Computed values

alpha-cristobalite SiO₂ (101) surface carrying 4.9 × 10¹⁴ single silanols/cm², band of the bend of OH bonded to Hf and Si (one mode per cell) at the reacting site after the step Hf-O-H* + SiH(NMe2)3 → Hf-O-SiH(NMe2)2* + HNMe2 (earlier: HfCl4 binds at O-H and loses Cl as HCl, then H2O replaces the grafted group's Cl with OH, releasing HCl (three times)), simulation cell of 1.6 nm²; rev-vdW-DF2 (remark: not checked against measurements; the product may have lower forms); IIR per cell (E ⊥ surface) 0.0 km/mol
MoP (molybdenum phosphide) in P6̄m2, self-supporting film (orientation (112̄0), thickness 1.13 nm), 7 atomic layers thick, top surface covered by an ordered nitrogen overlayer at 5.6 atoms nm⁻²; r2SCAN (remark: not checked against measurements; magnetic here, unlike the bulk, perhaps spuriously); energy of adsorption per nitrogen atom from 1/2 N₂, negative when bound, neglecting zero-point vibrations -0.50 eV
a-In₂O₃, O atom (neighbours In at 2.00 Å (which has 4 O), In at 2.13 Å (6 O), In at 2.14 Å (6 O); 2.74 Å from the defect) at an O vacancy (charge +2; the missing O was bonded to 4 In; nearest metals In at 2.3 Å, In at 2.5 Å, In at 2.5 Å, In at 2.7 Å and In at 3.7 Å); r2SCAN ΔSCF (remark: not checked against measurements; a learned potential made the glass; without the cell's charged background, about 0.2 eV higher per unit of positive charge); O 1s binding energy relative to the average for oxygen in the defect-free film 0.28 eV
aqueous reaction with reactants HCl and Sn(OH)₃(OSnF₃) and products SnF₃Cl and Sn(OH)₄, 1 molar in pure water, molecules treated as undissociated, explicit solvent omitted; PBE0-D3(BJ)/SMD//B3LYP-D4 (remark: checked against only a few measurements); reaction free energy at 25 °C -52.7 kJ/mol
HfO2 in Pca21, F on O's site next to La on Hf's site, charge -1, spin 1/2, on the O site with 3 Hf at a mean 2.10 Å, about C1 symmetry, nucleus: La with 7 O at 2.20 to 2.77 Å and 1 F at 2.47 Å, part of the defect, 3.82 Å from the atom with the most spin; HSE06 (remark: hardly checked against measurements for such a metal; this charge is never the stable one; the electron may be partly the host's own; the isotropic part lacks core polarization); smallest-magnitude principal value of the ¹³⁹La hyperfine tensor 1.75 MHz; ¹³⁹La A-tensor principal component (intermediate in magnitude) 2.16 MHz; largest-magnitude principal value of the HFC tensor A(¹³⁹La) 4.35 MHz
third intermediate in the aqueous cleavage of the Si-Si bond of SiF3-SiH(SiH3)2 (a cluster model of silicon) by F⁻, 3 further explicit waters, etchant at 1 mol/L, associative path; at this point: with the bond broken and a new group on the center; ωB97M-V/SMD//B3LYP-D4; IAO charge on the central Si atom 2.08 e; intrinsic atomic orbital (IAO) charge of the departing silicon -0.42 e; Si-O Wiberg bond order (new bond) 0.59
amorphous Ga-Zn oxide (Ga:Zn = 5:1), O atom (bonded to 3 Ga at 1.84 to 1.97 Å), defect-free, quenched sample 7; r2SCAN with semicore states (remark: such values missed their lab check; a learned potential made the glass); C_Q (e²qQ/h) of ¹⁷O 5.99 MHz
AlN(101̄0) with 1 ML NH₂ atop surface Al and 1 ML H atop surface N (one per site), band of the antisymmetric Al-N stretch of N bonded to three Al and Hf (3 modes per cell) at the reacting site after the step N-H* + N-Hf(NH2)3* → (N)2Hf(NH2)2* + NH3 (earlier: HfCl4 binds at N-H and loses Cl as HCl, then NH3 replaces the grafted group's Cl with NH2, releasing HCl (three times)), simulation cell of 0.9 nm²; rev-vdW-DF2 (remark: the product may have lower forms); intensity-weighted band center in the harmonic approximation 756 cm⁻¹
reaction SiH2SiH2* → 2 SiH2* on Ni-terminated δ-Ni2Si(100) (axes b < a < c) precovered with 13.4 Si per nm², A = 1.05 nm²; r2SCAN+rVV10//rev-vdW-DF2 (remark: the same calculation in rev-vdW-DF2 missed its lab check on clean surfaces' barriers; the surface itself rearranges; the barrier may be too high, as the path starts above the reactants' lowest state; the saddle has no imaginary mode on a rigid slab); forward activation barrier from the adsorbed reactant 1.04 eV
uncovered (111) face of palladium, surface Pd atom (bonded to H and 9 Pd; level with the adsorbate-free surface's top heavy atom; one of 3 alike) beside the adsorbed product of the step H2O → OH* + H* (H2O dissociates at a bond to H), adsorbed at an areal density of 0.95/nm²; r2SCAN on r2SCAN+rVV10 geometries (remark: the product may have lower forms); Q_Bader of Pd (ground state) 0.01 e; q_Bader(Pd) with the core hole (hole charge included) 0.19 e
elementary step NHNH* → 2NH* on the Pt(111) surface; r2SCAN+rVV10//rev-vdW-DF2 (remark: the same calculation in rev-vdW-DF2 missed its lab check); forward activation barrier from the adsorbed reactant 1.43 eV; transition-state energy relative to the gas-phase reactant -0.54 eV
HfZrO₄ (HZO) in P1̄, arsenic at the oxygen position (As(O)), at the 2i position of the ordered alloy, a site surrounded by 1 Hf, 2 Zr and 1 O atoms at 2.20 Å on average; DD-RSH-CAM (remark: the carriers may be the host's own; a charge may not be stable; this method missed its lab check); (-3/-1) CTL above the VBM 6.18 eV; (-3/-1) CTL below the CBM 0.35 eV
zinc-blende SiGe in F4̄3m, interstitial zinc (Znᵢ), an ordered alloy, charge +1, spin 1/2, about Td symmetry, nucleus: Ge with 4 Si at 2.40 Å, 4.81 Å from the atom with the most spin, mean of 4 alike; r2SCAN on HSE06 geometries (remark: the isotropic part lacks core polarization); ⁷³Ge Fermi contact hyperfine interaction -3.80 MHz; ⁷³Ge dipolar hyperfine constant T (A∥ = a_iso + 2T) -0.09 MHz
amorphous oxide with a metal composition of In:Ga:Zn = 2:3:1, O atom (bonded to 1 In, 1 Ga and 2 Zn; 2.39 Å from the defect) at interstitial H (charge +1; as a hydroxyl; nearest metals Zn at 2.5 Å, In at 2.7 Å, Zn at 2.7 Å, In at 2.8 Å and Ga at 3.1 Å); LAK on r2SCAN geometries (remark: such values missed their lab check; a learned potential made the glass; includes a lasting rearrangement of the glass); C_Q (e²qQ/h) of ¹⁷O -2.91 MHz
Ti_i in amorphous Ga₂O₃, εF = Eg/2, referenced to the VBM; HSE06 on r2SCAN geometries (remark: not checked against measurements; a learned potential made the glass); preferred charge state 4 e
alpha-germanium selenide, palladium at the germanium position (Pd(Ge)); DD-RSH-CAM; dNN(Pd–Se) at q = 0 2.47 angstrom; Pd off-site displacement, q = 0 1.43 angstrom; dNN(Pd–Ge) at q = -1 2.52 angstrom; Pd off-site displacement, q = -1 1.42 angstrom; dNN(Pd–Ge) at q = -2 2.52 angstrom; Pd off-site displacement, q = -2 1.19 angstrom